First-principles data

CoSi (P2_13, #198), freestanding 0.76 nm (111) film, 12-layer film with dissimilar terminations: Co on top, cut 0.71 Å above the Si layer below it, 3 F/nm² ordered on the top surface, at 300 K with current in the [10-1] direction, partitioned by projection onto atom-centred spheres
functional: r2SCAN
remark: magnetic here, unlike the bulk, perhaps spuriously; functionals differ widely on its moments
relative contribution of atomic layer 12 from the top (silicon) to the ballistic conductance: 1.6 %

Ru (P6_3/mmc, #194), freestanding 1.17 nm (10-10) film, 10-layer slab, Ru-terminated on both sides with an as-cut outer interlayer spacing of 0.78 Å, ordered H adlayer on the top surface at 8.7 atoms/nm², transport along [1-210] at 300 K, projected onto atomic spheres
functional: r2SCAN
remark: magnetic here, unlike the bulk, perhaps spuriously; functionals differ widely on its moments
G_layer/G_total (ballistic, layer 6 from the top): 8.6 %
G_layer/G_total (ballistic, layer 7 from the top): 8.0 %
G_layer/G_total (ballistic, layer 8 from the top): 9.6 %
G_layer/G_total (ballistic, layer 9 from the top): 10.7 %
G_layer/G_total (ballistic, layer 10 from the top): 11.4 %

Ru2Al3 (I4/mmm, #139), freestanding 0.71 nm (001) film, atomic layers: 5, termination: Al on Ru (both surfaces), as-cut outer layer spacing: 1.26 Å, temperature: 300 K, current direction: [010], projection: atomic spheres
functional: r2SCAN
relative contribution of atomic layer 1 from the top (aluminum) to the ballistic conductance: 4.0 %
relative contribution of atomic layer 2 from the top (ruthenium) to the ballistic conductance: 45.0 %
relative contribution of atomic layer 3 from the top (aluminum) to the ballistic conductance: 2.1 %

Ir (Fm-3m, #225), freestanding 5.01 nm (100) film, 26 atomic layers thick, [011] transport at 300 K, states projected onto atom-centered spheres
functional: r2SCAN
G_layer/G_total (ballistic, layer 13 from the top): 3.8 %

OsSi (Pm-3m), free-standing 2.29 nm thick (110) film, 11 atomic layers, 300 K, current along [001], by projection on atomic spheres
functional: r2SCAN
ballistic conductance projected onto layer 1 from the top (Os + Si), normalized to the total: 18.8 %
ballistic conductance projected onto layer 2 from the top (Os + Si), normalized to the total: 8.4 %
ballistic conductance projected onto layer 3 from the top (Os + Si), normalized to the total: 7.7 %
ballistic conductance projected onto layer 4 from the top (Os + Si), normalized to the total: 6.2 %
ballistic conductance projected onto layer 5 from the top (Os + Si), normalized to the total: 6.0 %
ballistic conductance projected onto layer 6 from the top (Os + Si), normalized to the total: 6.1 %

Os (P6_3/mmc, #194), freestanding 0.65 nm (0001) film, thickness: 3 atomic layers, top-side adsorbate: ordered O at 7.7 atoms/nm², temperature: 300 K, transport direction: [11-20], partitioning: atomic-sphere projection
functional: r2SCAN
ballistic conductance fraction on the O adatoms: 2.5 %
G_layer/G_total (ballistic, layer 1 from the top): 30.0 %
G_layer/G_total (ballistic, layer 2 from the top): 27.6 %
G_layer/G_total (ballistic, layer 3 from the top): 40.0 %

Mo (Im-3m, #229), freestanding 2.9 nm (110) film, thickness: 13 atomic layers, top-side adsorbate: ordered F at 7.1 atoms/nm², temperature: 300 K, transport direction: [1-1-1], partitioning: atomic-sphere projection
functional: r2SCAN
G_layer/G_total (ballistic, layer 6 from the top): 7.5 %
G_layer/G_total (ballistic, layer 7 from the top): 7.4 %
G_layer/G_total (ballistic, layer 8 from the top): 7.5 %
G_layer/G_total (ballistic, layer 9 from the top): 7.2 %
G_layer/G_total (ballistic, layer 10 from the top): 7.3 %
G_layer/G_total (ballistic, layer 11 from the top): 7.2 %